Simulation summary

1. A-La2O3, tin on the lanthanum site (Sn_La), charge 0, spin 1/2, about C3v symmetry, nucleus: La with 7 O at 2.40 to 2.74 Å, 5.63 Å from the atom with the most spin, mean of 3 alike: DD-PBE0 on HSE06 geometries (remark: this charge is never the stable one; the isotropic part lacks core polarization) isotropic ¹³⁹La hyperfine coupling a 14.2 MHz, axial ¹³⁹La hyperfine coupling b (A∥ = a + 2b) 1.52 MHz